Computed values

According to r2SCAN ΔSCF on r2SCAN+rVV10 geometries, a Si atom (in C6H15O3Si; bonded to 3 O, and to 2 O of the surface) of the adsorbed product of the step O-H* + Si(OEt)4 → O-Si(OEt)3* + EtOH on hydroxylated monoclinic HfO2(-111) surface (2.3 terminal OH/nm², 2.3 bridging OH/nm²) (surface coverage 0.76 nm⁻²) (remark: its lab check passed, but had no case like this; the product may have lower forms) has a core-level Si 2p3/2 binding energy (from the vacuum level of the adsorbate-free surface, calibrated to one measured line) of 107.16 eV.
At the harmonic transition-state theory on optB88-vdW//rev-vdW-DF2 level, CH2CHCCH* dissociation to CH2CHCC* + H* on the IrAl(110) surface exposing both Al and Ir (remark: the same calculation in rev-vdW-DF2 missed its lab check on barriers) shows a log10 of the forward rate constant in s⁻¹ (200 °C) of 0.1, a log10 of the forward rate constant in s⁻¹ (300 °C) of 2.6, a log10 of the forward rate constant in s⁻¹ (400 °C) of 4.5, a log10 of the backward rate constant in s⁻¹ (300 °C, per site at unit coverages) of 6.0 and a log10 of the reaction probability per collision from the gas (300 °C) of 0.0.
According to DFT-LDA, an AbbA CaB-stacked parallel PtS2-on-GaS heterobilayer (atomic planes listed from the bottom, A/B/C for anions, layers strained to share one in-plane unit cell) (remark: not checked against measurements) has an energy relative to AbbA BcA stacking of 5.01 meV per unit cell, an interlayer spacing between the facing atomic planes of 2.875 Å, an electrostatic potential step (vacuum above minus below) of -110.2 mV, an interlayer shear mode of rigid layers of 18.5 cm-1 and an interlayer breathing mode of rigid layers of 30.8 cm-1.
At the LAK level, OTi2Zr [Cmmm] (after r2SCAN structural relaxation, unit cell with c < a < b) shows a mean Fermi velocity of 4.12 ×10⁵ m/s.
At the r2SCAN+rVV10 level, CH3 adsorbed on bare Mo(110) (coverage 0.89 per nm², intact) shows a shortest bond from adsorbate C to surface Mo of 2.28 Å and a largest change in C-H bond length on adsorption of 0.042 Å.
At the HSE06 on r2SCAN geometries (VASP) level, As substituting for Ga at the (110) antiphase boundary in GaP [F-43m] (after lateral translation from the ideal structure, q = 0, ΔE = E(defect at fault) − E(defect in bulk)) (remark: not checked against measurements; the reference site may not be converged) shows a site energy (0.9 Å from the fault's middle, beside 3 P and 1 Ga) of -0.592 eV and a site energy (2.9 Å from the fault's middle, beside 4 P) of -0.297 eV.
At the r2SCAN on r2SCAN+rVV10 geometries level, a surface Ru atom (bonded to H and 9 Ru; 1.2 Å below the adsorbate-free surface's top heavy atom) beside reacted Sn(NMe2)4 (split into C6H18N3Sn (on Ru) and C2H6N (on Ru)) on O(2×2)/Ru(0001) surface with hcp-site O at 1/4 ML coverage (surface coverage 0.99 nm⁻²) (remark: other products may be lower) shows a Bader charge of Ru (ground state) of 0.01 e and a Bader charge of Ru (with the core hole, counting its charge) of -0.27 e.
According to transition-state theory on HSE06-D3(BJ)//r2SCAN+rVV10 with a CCSD(T) cluster correction, the etch step (*N)2(*NH)Si(OH) + H2O(g) → (*N)2Si(OH)2···*NH2 (H2O adding across the Si-N back bond (to *NH)) on β-Si3N4(0001) (OH: 6.0 nm⁻², NH: 6.0 nm⁻²) (simulation box with 1.50 nm² in-plane area) (remark: r2SCAN+rVV10 missed its lab check on barriers; the surface is metastable, as it has a lower form) has a log10 of the rate of crossing the barrier in s⁻¹ (from the gas at 1 Torr, per free site, 25 °C) of -26.0, a log10 of the rate of crossing the barrier in s⁻¹ (from the gas at 1 Torr, per free site, 250 °C) of -14.0, a log10 of the rate of crossing the barrier in s⁻¹ (from the gas at 1 Torr, per free site, 600 °C) of -7.5, a log10 of the rate constant of crossing the barrier in s⁻¹ (from the adsorbed state, 25 °C) of -23.5, a log10 of the rate constant of crossing the barrier in s⁻¹ (from the adsorbed state, 250 °C) of -8.1 and a log10 of the rate constant of crossing the barrier in s⁻¹ (from the adsorbed state, 600 °C) of 0.1.
According to r2SCAN meta-GGA, an O atom (bonded to 2 In and 2 Ga; 2.81 Å from the defect) at an O vacancy holding two H (charge +2; as one H on metal and a hydroxyl; the missing O was bonded to 1 In and 2 Ga; nearest metals Ga at 1.6 Å, In at 2.1 Å, Ga at 2.7 Å, Ga at 3.0 Å and In at 3.2 Å) in amorphous InGaO_x (In/Ga = 1/1) (remark: such values missed their lab check; a learned potential made the glass) has a quadrupole coupling C_Q of ¹⁷O of -3.28 MHz and a field-gradient asymmetry η of 0.66.
According to rev-vdW-DF2//r2SCAN+rVV10, the reaction Sn (second layer) + Si (top layer) → Sn (top layer) + Si (second layer) (direct exchange between the top two layers; the two bonded atoms swap places directly, with no adatom or vacancy to help) on strained Si(001)-2x1:H (−1.5% in-plane, negative for compression) (slab model with a 2.29 nm² lateral cell) (remark: not checked against measurements) has a reaction energy of -0.04 eV.
At the TASK level, a vacant N site near the interface of Si3N4 on both polar faces of Al0.25Ga0.75N (5.3 Å inside the a-Si3N4 layer, measured from interface 2 with the N-face (000-1) of Al0.25Ga0.75N, site bonded to 3 Si atoms) (remark: one site in one model; shallow levels aren't counted; includes a wider rearrangement of the stack) shows a stable charge with the Fermi level at the VBM of Al0.25Ga0.75N of 3 e and a stable charge with the Fermi level at the CBM of Al0.25Ga0.75N of -1 e.
At the r2SCAN+rVV10 level, one Fe atom on a free-standing 1H-WSe2 sheet missing one complete WSe_6 trigonal prism (remark: not checked against measurements; the empty opening is metastable; the atom falls into the opening, which then holds it; leaving the opening costs more) shows a barrier to pass through the sheet from where it lands of 0.00 eV.
According to HSE06 hybrid DFT, diffusion of the As interstitial or interstitialcy along the Σ5 (001) twist grain boundary in diamond-cubic Si (charge 0) (remark: not checked against measurements) has a segregation energy from the same defect in bulk Si (negative if bound) of -2.12 eV.
According to harmonic transition-state theory on RPBE//rev-vdW-DF2, the reaction CpH* → (Cp)* + H* on Si-terminated TiSi(210) (axes b < c < a) (remark: the saddle is mainly another motion than the bond's breaking; the reactant is unbound in this method, so this means little) has a log10 of the forward rate constant in s⁻¹ (200 °C) of 11.5, a log10 of the forward rate constant in s⁻¹ (300 °C) of 11.8 and a log10 of the forward rate constant in s⁻¹ (400 °C) of 12.0.
At the collision theory for hard spheres 5 Å across level, the gas-phase protolysis Cu(Me-amd) + HCl → CuCl + HMe-amd (HMe-amd: N,N'-dimethylacetamidine, Me-amd: N,N'-dimethylacetamidinate) (remark: not checked against measurements; no saddle was found, and the real rate may be far lower; the pair may be trapped as a complex) shows a log10 of an upper bound on the rate constant in cm³ molecule⁻¹ s⁻¹ (100 °C, high-pressure limit) of -9.4, a log10 of an upper bound on the rate constant in cm³ molecule⁻¹ s⁻¹ (200 °C, high-pressure limit) of -9.3, a log10 of an upper bound on the rate constant in cm³ molecule⁻¹ s⁻¹ (300 °C, high-pressure limit) of -9.3 and a log10 of an upper bound on the rate constant in cm³ molecule⁻¹ s⁻¹ (400 °C, high-pressure limit) of -9.3.
According to r2SCAN + a Boltzmann size-effect model, Pt2Mo-type Ni2V [Immm] (monocrystalline with (011) top facet, current flow along [100], zero surface specularity) (remark: not checked against measurements; its bulk resistivity comes from a calculation that missed its lab check) has a square-wire resistivity at 295 K (5 nm wide) of 15.8 μΩ cm, a square-wire resistivity at 295 K (10 nm wide) of 12.4 μΩ cm and a square-wire resistivity at 295 K (20 nm wide) of 10.7 μΩ cm.